DFT results

Compound & Space group & Functional & Remark & B/G ratio & P-wave velocity VP [km/s] & Shear sound velocity [km/s] & Average speed of sound [km/s] & Debye temperature [K] & κ_min [W/mK] \\
\hline
AgAuGa4 & P4/mmm & r2SCAN & metallic, and in good metals electrons carry most of the heat & 5.67 & 3.34 & 1.26 & 1.43 & 159 & 0.46 \\